Simulation summary

Formula, Case, Method, Remark, Result
wurtzite AlN, "vacancy-Zn pair (V_N–Zn_Al), charge 0, atom: Zn with 3 N at 2.02 Å, part of the defect", r²SCAN ΔSCF, "such values missed their lab check, which had only other elements", "Zn 2p core-level shift with respect to Zn_Al in the -1 charge state 1.00 eV; initial-state term of ΔEB(Zn 2p) (reference: Zn on the Al site, defect charge -1) 1.34 eV; final-state contribution to the Zn 2p core-level shift relative to Zn on the Al site in charge state -1 -0.34 eV"
"amorphous mixed oxide of indium, gallium and zinc in the atomic proportions 3:1:1", "Zn atom (neighbours O at 1.87, 1.94, 1.96 and 2.37 Å; nearest metal Zn at 2.79 Å; 2.82 Å from the defect) at interstitial H (charge +1; as a hydroxyl; nearest metals Zn at 2.4 Å, Zn at 2.4 Å, In at 2.6 Å, Zn at 2.8 Å and Zn at 2.9 Å)", LAK ΔSCF on r²SCAN geometries, "not checked against measurements; a learned potential made the glass; without the cell's charged background, about 0.2 eV higher per unit of positive charge", XPS chemical shift ΔEb of the Zn 2p level relative to its mean in the defect-free film 0.34 eV